DFT results

* rutile O2Sn (space group P4_2/mnm, No. 136), Ru at the Sn position, spin magnetic moments of 3 and 2 μB in charge states +1 and 0, respectively: HSE mass-weighted displacement ΔQ between charge states +1 and 0 1.44 amu^½ Å, max. atomic displacement, +1/0 0.07 Å
* β-Ga2O3 (space group C2/m), Os on Ga's site, on the Ga site with 6 O neighbours at a mean 2.00 Å, net spin 2 μB at charge +1 and 1 μB at charge 0: DD-r2SCAN mass-weighted displacement ΔQ between charge states +1 and 0 1.27 amu^½ Å, max. atomic displacement, +1/0 0.10 Å
* Si, substitutional Au impurity next to a substitutional Ga impurity, spin magnetic moments of 1 and 0 μB in charge states -1 and -2, respectively: r²SCAN (remark: one charge would lose its carrier to a band) mass-weighted displacement ΔQ between charge states -1 and -2 2.10 amu^½ Å, max. atomic displacement, -1/-2 0.10 Å
* beta-N4Si3, Mg at the Si position next to Ti at the Si position, spin magnetic moments of 1 and 0 μB in charge states +1 and 0, respectively: r²SCAN (remark: the spin is unsure; one charge would lose its carrier to a band; depends on the cell's size) mass-weighted displacement ΔQ between charge states +1 and 0 0.38 amu^½ Å, max. atomic displacement, +1/0 0.03 Å
* α-quartz GeO2 (space group P3_121, No. 152), Mg at the Ge position, m = 4 μB (q = +2) and 3 μB (q = +1), metastable geometry for q = +2 and +1: HISS (remark: the same atoms are lower as another defect) mass-weighted displacement ΔQ between charge states +2 and +1 3.23 amu^½ Å, max. atomic displacement, +2/+1 0.26 Å
* anatase O2Ti, Ti vacancy defect, total spin moment of 0 μB in the -2 charge state and 1 μB in the -3 charge state, with a metastable structure in the -2 charge state: HISS (remark: one charge is never the lowest (negative U)) mass-weighted displacement ΔQ between charge states -2 and -3 5.26 amu^½ Å, max. atomic displacement, -2/-3 1.10 Å
* ordered Hf0.5Zr0.5O2 (space group Pc, No. 7), Sc at the Hf position next to a H interstitial, spin magnetic moments of 1 and 0 μB in charge states -1 and -2, respectively: HSE (remark: one charge is never the lowest (negative U)) mass-weighted displacement ΔQ between charge states -1 and -2 5.47 amu^½ Å, max. atomic displacement, -1/-2 0.71 Å
* interstitial oxygen near the interface between amorphous HfO2 and the underlying amorphous SiO2, site in a-HfO2 at 3.4 Å from interface no. 2, bound to 2 O in the +2 state and to 4 Hf in the -2 state: HSE (remark: one site in one model; includes a wider rearrangement of the stack; the defect moves or rebonds away from this site; this method missed its lab check; includes rebonding) mass-weighted displacement ΔQ between charge states 0 and -2 18.5 amu^½ Å
* 3C-CSi, vanadium at the Si position, spin magnetic moments of 0 and 1 μB in charge states +1 and 0, respectively: HISS mass-weighted displacement ΔQ between charge states +1 and 0 0.62 amu^½ Å, max. atomic displacement, +1/0 0.06 Å
* hexagonal La2O3, Si at the La position, total spin moment of 1 μB in the 0 charge state and 0 μB in the -1 charge state, with a metastable structure in the -1 charge state: r²SCAN (remark: one charge is never the lowest (negative U); depends on the cell's size) mass-weighted displacement ΔQ between charge states 0 and -1 2.06 amu^½ Å, max. atomic displacement, 0/-1 0.08 Å
* GaSb, Sb vacancy defect, spin magnetic moments of 1 and 0 μB in charge states 0 and -1, respectively: HISS (remark: one charge is never the lowest (negative U); the same atoms are lower as another defect) mass-weighted displacement ΔQ between charge states 0 and -1 18.46 amu^½ Å, max. atomic displacement, 0/-1 1.12 Å
* O interstitial near the SiO2/4H-SiC(11-20) interface, 3.5 Å deep in a-SiO2 from interface 1, 1 O + 1 Si bonded in charge state +1, 2 Si bonded in charge state -2: HSE (remark: one site in one model; a metastable level; the defect moves or rebonds away from this site; not converged with the cell's size; its depth differs with its charge; this method missed its lab check; includes rebonding) mass-weighted displacement ΔQ between charge states -1 and -2 9.7 amu^½ Å
* monoclinic GaInO4Zn (space group P2/m, No. 10), N at the O position next to antisite Zn on the Ga sublattice, with an ordered cation distribution, O site with local environment 1 Ga + 3 In, mean neighbour distance 2.15 Å, net spin moment 1 μB when the charge is +3 and 2 μB when it is +2, in a metastable geometry when it is +2: HISS (remark: it has rearranged away from the named sites; an unsure charge correction) mass-weighted displacement ΔQ between charge states +3 and +2 4.23 amu^½ Å, max. atomic displacement, +3/+2 0.23 Å
* Ge, substitutional As impurity next to a substitutional P impurity, spin magnetic moments of 0 and 1 μB in charge states +2 and +1, respectively: HSE (remark: the pair isn't bound at some charges) mass-weighted displacement ΔQ between charge states +2 and +1 3.11 amu^½ Å, max. atomic displacement, +2/+1 0.21 Å
* monoclinic O2Zr, C at the O position, O site with 4 Zr ligands, mean bond length 2.21 Å, net spin moment 1 μB when the charge is +1 and 0 μB when it is 0, metastable geometry at charge +1: HISS (remark: one charge is never the lowest (negative U)) mass-weighted displacement ΔQ between charge states +1 and 0 2.53 amu^½ Å, max. atomic displacement, +1/0 0.26 Å
* MgO, C at the O position, spin magnetic moments of 2 and 3 μB in charge states +2 and +1, respectively: HSE (remark: one charge is never the lowest (negative U)) mass-weighted displacement ΔQ between charge states +2 and +1 5.48 amu^½ Å, max. atomic displacement, +2/+1 0.99 Å
* OZn, P at the O position, total spin moment of 0 μB in the +5 charge state and 1 μB in the +4 charge state, with a metastable structure in the +5 charge state: HISS (remark: it has rearranged away from the named sites; the same atoms are lower as another defect; one charge is never the lowest (negative U); an unsure charge correction) mass-weighted displacement ΔQ between charge states +5 and +4 5.94 amu^½ Å, max. atomic displacement, +5/+4 0.45 Å
* h-BN (space group P63/mmc), B on N's site, net spin 1 μB at charge +1 and 0 μB at charge 0: HSE mass-weighted displacement ΔQ between charge states +1 and 0 9.62 amu^½ Å, max. atomic displacement, +1/0 0.90 Å
* monoclinic HfO2, N at the O position next to Ta at the Hf position, O site with 4 Hf ligands, mean bond length 2.20 Å, net spin moment 1 μB when the charge is -1 and 2 μB when it is -2: DD-r2SCAN (remark: the pair isn't bound at some charges) mass-weighted displacement ΔQ between charge states -1 and -2 1.30 amu^½ Å, max. atomic displacement, -1/-2 0.10 Å
* rhombohedral perovskite AlLaO3, Ni at the Al position, spin magnetic moments of 0 and 1 μB in charge states +1 and 0, respectively: DD-r2SCAN mass-weighted displacement ΔQ between charge states +1 and 0 1.99 amu^½ Å, max. atomic displacement, +1/0 0.16 Å
* AlN, Ca at the Al position next to a H interstitial, spin magnetic moments of 1 and 0 μB in charge states -1 and -2, respectively: DD-r2SCAN (remark: one charge is never the lowest (negative U); the pair isn't bound at some charges) mass-weighted displacement ΔQ between charge states -1 and -2 1.61 amu^½ Å, max. atomic displacement, -1/-2 0.26 Å
* α-Al2O3 (space group R-3c), interstitial Fe, net spin 0 μB at charge +2 and 1 μB at charge +1, in a metastable form at charge +1: r²SCAN (remark: the spin is unsure; a lower electronic state was found) mass-weighted displacement ΔQ between charge states +2 and +1 1.34 amu^½ Å, max. atomic displacement, +2/+1 0.16 Å
* GaN, Ca at the Ga position next to a Ga vacancy defect, total spin moment of 1 μB in the -1 charge state and 2 μB in the -2 charge state, with a metastable structure in the -1 charge state: r²SCAN (remark: may be a broken-symmetry spin state; one charge is never the lowest (negative U); the pair isn't bound at some charges) mass-weighted displacement ΔQ between charge states -1 and -2 2.15 amu^½ Å, max. atomic displacement, -1/-2 0.27 Å
* CaF2 (space group Fm-3m), Na on Ca's site, net spin 2 μB at charge +1 and 1 μB at charge 0: r²SCAN (remark: one charge would lose its carrier to a band) mass-weighted displacement ΔQ between charge states +1 and 0 4.08 amu^½ Å, max. atomic displacement, +1/0 0.48 Å